Computed values

When tetragonal S₂Ta₃ (space group I4/mmm, tetragonal) is calculated with r2SCAN+rVV10, the states at Fermi level with spin-orbit coupling is 0.43 per eV per atom and the cohesive energy with spin-orbit coupling is 6.71 eV/atom. We ran r²SCAN on tetragonal RuW₈ (space group I4/mmm, tetragonal) and found that its states at Fermi level with spin-orbit coupling is 0.67 per eV per atom and its cohesive energy with spin-orbit coupling is 7.34 eV/atom. When rhombohedral IrPd₂Sc₄Sn (space group R3̄m, rhombohedral) is calculated with r²SCAN, the states at Fermi level with spin-orbit coupling is 0.53 per eV per atom. We ran r²SCAN on trigonal Ag₂Au₃Cu₂Zn₄ (space group P3̄m1, trigonal) and found that its states at Fermi level with spin-orbit coupling is 0.28 per eV per atom. When orthorhombic Au₂ScY₃ (space group Pmc2₁, orthorhombic) is calculated with r²SCAN, the states at Fermi level with spin-orbit coupling is 0.79 per eV per atom. When orthorhombic Ga₃Pt₅Sr (space group Cmcm, orthorhombic) is calculated with r²SCAN, the states at Fermi level with spin-orbit coupling is 0.34 per eV per atom. When monoclinic La₂Sr₃Te₆Y (space group C2/m, monoclinic) is calculated with r2SCAN+rVV10, the states at Fermi level with spin-orbit coupling is 0.45 per eV per atom. We ran r²SCAN on cubic InPt₆Y₁₂ (space group Im3̄, cubic) and found that its states at Fermi level with spin-orbit coupling is 0.81 per eV per atom. When orthorhombic Al₅Ir₂La (space group Immm, orthorhombic) is calculated with r²SCAN, the states at Fermi level with spin-orbit coupling is 0.40 per eV per atom and the cohesive energy with spin-orbit coupling is 5.18 eV/atom. We ran r2SCAN+rVV10 on tetragonal Cs₂NpSe₄ (space group I4/mmm, tetragonal) and found that its states at Fermi level with spin-orbit coupling is 0.60 per eV per atom. When tetragonal IrNiSn₂Sr (space group P4/nmm, tetragonal) is calculated with r²SCAN, the states at Fermi level with spin-orbit coupling is 0.59 per eV per atom. When tetragonal Ge₂PdPtSr (space group I4̄m2, tetragonal) is calculated with r²SCAN, the states at Fermi level with spin-orbit coupling is 0.52 per eV per atom. We ran r²SCAN on cubic Ba₄O₁₂Sc₃U (space group Im3̄m, cubic) and found that its states at Fermi level with spin-orbit coupling is 0.65 per eV per atom. When GaBi (space group P-1) is calculated with r2SCAN+rVV10, the states at Fermi level with spin-orbit coupling is 0.40 per eV per atom. When monoclinic Au₁₁GaLa (space group C2/m, monoclinic) is calculated with r²SCAN, the states at Fermi level with spin-orbit coupling is 0.30 per eV per atom. When orthorhombic Hf₂NiRh₅ (space group Pbam, orthorhombic) is calculated with r²SCAN, the states at Fermi level with spin-orbit coupling is 0.69 per eV per atom and the cohesive energy with spin-orbit coupling is 6.09 eV/atom. When rhombohedral Hf₄N₈Sc₃Ti (space group R3̄m, rhombohedral) is calculated with r²SCAN, the states at Fermi level with spin-orbit coupling is 0.26 per eV per atom and the cohesive energy with spin-orbit coupling is 6.99 eV/atom. When AcCd5 (space group P6/mmm) is calculated with r²SCAN, the states at Fermi level with spin-orbit coupling is 0.36 per eV per atom. We ran r2SCAN+rVV10 on orthorhombic BaBi₂Pd (space group Cmmm, orthorhombic) and found that its states at Fermi level with spin-orbit coupling is 0.16 per eV per atom. We ran r2SCAN+rVV10 on orthorhombic SnSrTe₃ (space group Pnma, orthorhombic) and found that its states at Fermi level with spin-orbit coupling is 0.29 per eV per atom. When monoclinic Bi₄In (space group C2/m, monoclinic) is calculated with r2SCAN+rVV10, the states at Fermi level with spin-orbit coupling is 0.48 per eV per atom. We ran r2SCAN+U on monoclinic BiCa₂NiO₆ (space group P2₁/m, monoclinic) and found that its states at Fermi level with spin-orbit coupling is 0.12 per eV per atom. When Hf2VCo3 (space group R-3m) is calculated with r²SCAN, the states at Fermi level with spin-orbit coupling is 0.86 per eV per atom and the cohesive energy with spin-orbit coupling is 5.36 eV/atom. When tetragonal AgPd₂Pt₃ (space group P4/mmm, tetragonal) is calculated with r²SCAN, the states at Fermi level with spin-orbit coupling is 1.39 per eV per atom.